Li₄NiHg₂Sn (No. 160) (+0.8% uniaxial strain along [0001]) was studied in PBEsol, where its density of states within about 0.2 eV of the Fermi level equals 0.338 states/eV per atom, its energy relative to the unstrained cell equals 0.266 meV/atom and its uniaxial stress, positive in tension equals 0.715 GPa.

Within PBEsol, RhAg₂Cu₂Al₅ (No. 8) (+3% shear strain between [001] and [010]) is found to have a density of states within about 0.2 eV of the Fermi level of 0.258 states/eV per atom.